r2SCAN+SOC gives a neutral S-on-Pd antisite in PdGeS in Pca21 (24-atom cell, from the pure elements) (remark: doubtful: it includes the strain energy of another functional's geometry) a formation energy E$_f$ of 1.3 eV.

optB88-vdW gives a neutral Ag-on-Ga antisite defect (Ag$_{\mathrm{Ga}}$) (5-fold site) in tetragonal Sr$_2$AgZn$_4$Ga$_3$ in P$\bar{4}$m2 (30-atom cell) a N(E) within ~0.4 eV of E$_F$ of 0.414 states/eV per atom.

PET-MAD-S 1.6 (machine-learned potential) predicts that trigonal ordered PbHgSe$_{1.75}$S$_{0.25}$ in P3m1 has a single-crystal elastic constant C44 of 9.18 GPa, a maximum zone-centre vibrational frequency of the computational cell of 219.0 cm^-1, an excess enthalpy over a mechanical mixture of P3m1 PbHgS$_2$ and P3m1 PbHgSe$_2$ of 5.823 meV/atom, an isotropic Poisson ratio (VRH) of 0.359, an aggregate compressional wave velocity V$_P$ of 2.667 km/s and a speed of sound (shear waves, polycrystal) of 1.250 km/s.

DFT (PBEsol) gives the (11-20) surface of SrAuAg in P-6m2 (4.7 Å film) a γ$_{surf}$ of 0.9 J/m².

DFT (LDA) gives tetragonal NaCuZnSnS$_4$ in I$\bar{4}$ a K$_0$ of 66 GPa.

hybrid DFT (HSE06) gives a film with its surfaces parallel to the (101) planes of Co$_2$PtNi$_2$Al$_5$ (about 8 Å thick (on the ordered crystal's own axes), with Si for the outermost Al) a magnetic moment per atom of 0.4 μB/atom.

HSE12 gives the (110) surface of Zn2OS in I-42d (7.0 Å film) an electron affinity χ of 3.6 eV.

DFT (PBEsol) gives LiAgSb2O4 in Pm (remark: doubtful) a harmonic average of the effective mass of holes over crystal directions of 3.072 m_e.

DFT (r2SCAN) predicts that tetragonal Ti$_8$Co$_7$Ir in I4/mmm has a ρ of 7.549 g/cm^3, an avg. NN distance r$_{NN}$ of 2.582 angstrom, an a-axis length of 8.496 angstrom, a c-axis length of 6.020 angstrom, a mean bond length at the Ir site for 12-fold coordination of 2.759 angstrom and a mean bond length at the Co site for 12-fold coordination of 2.734 angstrom.

DFT (PBEsol) gives a neutral Pt vacancy in CaPt3Al2 in P6/mmm (36-atom cell, from the pure elements) a formation energy E$_f$ of 2.5 eV.

mBEEF gives orthorhombic WPd$_5$Pt$_3$ in Imm2 a N(E) within ~0.4 eV of E$_F$ of 0.821 states/eV per atom.

MACE-MPA-0 (machine-learned potential) predicts that trigonal ordered Cs$_{0.5}$Rb$_{0.5}$LiMoO$_4$ in P3 has a K$_0$ of 26 GPa.

DFT (LDA) gives a neutral interstitial N atom (N$_{\mathrm{i}}$) in cubic Sr$_2$TiTaO$_6$ in Fm$\bar{3}$m (30-atom cell, from the pure elements) (remark: doubtful: it includes the strain energy of another functional's geometry) a formation energy E$_f$ of 6.3 eV.

mBEEF gives the (0001) surface of CrRh3 in P63/mmc (6.3 Å film) (remark: doubtful: it includes the strain energy of another functional's geometry) a γ$_{surf}$ of 2.0 J/m².

BEEF-vdW gives a (100) slab of orthorhombic Ga$_3$N$_2$P in Imm2 (6.8 Å film) an ionization energy of 5.7 eV.

TASK gives an isolated sheet of sodium tin tribromide (NaSnBr3) in Cmc21, No. 36 (1 layer) an electron affinity χ of 3.0 eV.